## hexagonal As1 C1 Sc2 (P6₃/mmc)
SevenNet-l3i5 (machine-learned potential) results
lowest optical phonon at the zone centre (negative if imaginary): 99.92 cm⁻¹

## orthorhombic Ni3 Ti1 (Fmmm)
DFT-HSE06 results
density of states within about 0.4 eV of the Fermi level: 0.450 states/eV per atom
highest zone-centre vibration of the computed cell: 271.7 cm⁻¹

## tetragonal Ge2 Ru1 (I4/mcm)
GAM results
formation energy: -0.16 eV/atom

## hexagonal Al1 Mo1 (P6₃/mmc)
DFT-r2SCAN results
density of states within about 0.2 eV of the Fermi level: 0.608 states/eV per atom
mean Fermi velocity: 6.211 10⁵ m/s

## monoclinic Cd2 Hg1 Mg1 S1 Se3 (Pm)
MACE-MPA-0 (machine-learned potential) results
shear modulus (Hill average): 14.36 GPa
Young's modulus (Hill average): 38.64 GPa
highest zone-centre vibration of the computed cell: 281.4 cm⁻¹
energy of mixing from Cd3HgSSe3 and Mg3HgSSe3 in the Amm2 structure: 4.240 meV/atom
Poisson's ratio (Hill average): 0.345
longitudinal speed of sound in a polycrystal: 3.416 km/s

## monoclinic As1 In3 P2 (C2/m)
HSE12 results
theoretical band gap: 1.22 eV

## Sr4BiTe2Br (I4/mmm)
PBEsol+D3 results
formation energy: -1.75 eV/atom

## rhombohedral Al1 N4 Sc2 Y1 (R3̄m)
r²SCAN+D3(BJ)-ATM results
lowest optical phonon at the zone centre (negative if imaginary): 138.7 cm⁻¹
mean electronic relative permittivity: 8.685
long-wavelength refractive index (mean over directions): 2.947

## cubic ordered Ge₀.₅Si₂.₅N₄ (F4̄3m), 4 GPa
DFT-HSE06 results
theoretical smallest direct gap: 4.970 eV

## PdCu2Sn2 (P-6m2)
DFT (LDA) results
density of states within about 0.2 eV of the Fermi level: 0.298 states/eV per atom

## hexagonal Ba1 Bi1 (P6̄m2)
DFT-PBEsol results
elastic constant C44: 17.08 GPa
Poisson's ratio (Hill average): 0.295
longitudinal speed of sound in a polycrystal: 2.662 km/s
transverse speed of sound in a polycrystal: 1.434 km/s
elastic Debye temperature: 135.2 K

## tetragonal ordered Hf₀.₅Zr₁.₅P (I4mm)
PBEsol+SOC results
density of states within about 0.2 eV of the Fermi level: 0.566 states/eV per atom

## AgRhSe2 (R3m)
HSEsol results
theoretical band gap: 0.95 eV

## trigonal Ca1 Li2 P2 Sr1 (P3̄m1)
PET-OMAD-S (machine-learned potential) results
lowest optical phonon at the zone centre (negative if imaginary): 108.6 cm⁻¹

## orthorhombic Cd1 Pb2 S3 (Immm)
optPBE-vdW results
theoretical smallest direct gap: 1.360 eV

## orthorhombic Al1 Ni1 Rh1 Zn1 (Imm2)
MACE-MPA-0 (machine-learned potential) results
volume: 13.0 Å³/atom